First-principles data

vdW-DF run on HfZrO4 (hafnium zirconium oxide) (#166), using the HfTiO4 cell parameters finished: hole mass (harmonic mean over directions) = 0.714 m_e
r2SCAN+D3(BJ) run on LuIn3 intermetallic (#221) finished: bulk modulus = 65 GPa
PW91 run on ScBa2NbO6 (P4/mmm) finished: theoretical smallest direct gap = 0.771 eV
PBE+D3(BJ) run on WSnS4 (tungsten tin sulfide) (#187), (0001)-plane biaxial strain: -1.2% finished: strain normal to the (0001) plane = 0.397 %
PBEsol run on InGa2Al3N6 (indium gallium aluminum nitride) (#156), uniaxial [0001] strain of -2% finished: theoretical band gap = 1.31 eV
PBE run on HfNiSi2 (P4/mmm) finished: density = 8.486 g/cm³, mean distance to the nearest neighbour = 2.708 Å, lattice constant a = 3.919 Å, lattice constant c = 3.737 Å, mean distance from the Hf site to its 12 nearest neighbours = 2.729 Å
GW (G0W0 from PBEsol) run on Ba2TiSnO6 (barium titanium tin oxide) (#25), uniaxial [001] strain of +1.5% finished: theoretical smallest direct gap = 3.675 eV
LDA run on Zr2PbO3 (zirconium lead oxide) (#187) finished: energy of formation = -2.44 eV/atom
PBEsol run on SnSi2 (P3m1) finished: density of states within about 0.4 eV of the Fermi level = 0.172 states/eV per atom
r²SCAN run on NaHgFeF6 (P321) finished: net moment = 0.18 μB/atom
r²SCAN run on Co2Te3 (cobalt telluride) (#148) finished: net moment = 0.24 μB/atom
B3LYP run on Al2NP (P3m1) finished: theoretical band gap = 0.80 eV
PBEsol run on VTe2 (vanadium telluride), freestanding sheet, strained +3% along both in-plane axes finished: spin polarisation near the Fermi level = -3.07 %, largest spin moment on one atom = 0.853 μB, mean in-plane stress, positive in tension = 1.775 N/m
PET-MAD-S 1.6 (machine-learned potential) run on Cs2Pb2Cl3Br3 (P-4m2) (remark: without LO-TO splitting) finished: top optical phonon = 217 cm-1
PBEsol run on PbGe3Se3Te (#123) finished: energy of formation = -0.18 eV/atom
PBEsol run on LiBiO3 (lithium bismuth oxide) (#167), (0001)-plane biaxial strain: -2% finished: lattice constant a = 5.296 Å, lattice constant c = 14.51 Å, density = 7.462 g/cm³, mean distance to the nearest neighbour = 1.912 Å, shortest distance from Li to its first shell of neighbours = 1.864 Å, longest distance from Li to its first shell of neighbours = 1.864 Å
BLYP run on KSbS2 (C2/c) finished: mean electron mass = 0.49 m_e
PBE run on BiSb3S6, freestanding sheet, uniaxial strain εyy = +1%, y in-plane and ⊥ shortest lattice vector finished: hole mass (harmonic mean over directions) = 4.849 m_e, energy relative to the unstrained cell = 0.005 meV/atom, uniaxial stress, positive in tension = 0.058 N/m
PBE run on GeSi2N4 (#74), (001)-plane biaxial strain: +1.6% finished: lowest optical phonon at the zone centre (negative if imaginary) = 168.1 cm⁻¹
PBE run on LiCuIn2S4 (I-4) finished: energy of formation = -0.72 eV/atom
MS2 run on δ′-NbN (#194), starting from the NiAs-type structure finished: density of states within about 0.2 eV of the Fermi level = 0.294 states/eV per atom, mean Fermi velocity = 4.499 10⁵ m/s
PET-MAD-S 1.6 (machine-learned potential) run on HfTaNb2N4 (hafnium tantalum niobium nitride) (#156) (remark: without LO-TO splitting) finished: top optical phonon = 724 cm-1
PBE0 run on wurtzite InSb finished: theoretical smallest direct gap = 0.618 eV; vs experimental value: InSb (F-43m): band gap 0.17 eV (298 K, direct)
PBE run on Nb3TiC3Si (#156) finished: energy of formation = -0.69 eV/atom